CdPb5O6, sheet, +1% in-plane uniaxial strain perpendicular to the shortest lattice vector, other dimensions fixed | HSE06@PBE | E_vac − E_VBM: 5.34 eV